Task: estimate the PBEsol on rescaled r2SCAN geometries result for cleavage fracture on a (100) plane decorated with Ag_Mo substitutional defects in Mo (space group Im3̄m) (Γ_Ag = 2.52 nm⁻² (1 per 4 primitive 2D cells), cell charge q = 0, cleaved between atomic planes spaced by 1.58 Å) (remark: not checked against measurements; may be of another magnetic state).
Answer: relaxed cleavage energy (sum over both faces) 5.93 J m⁻²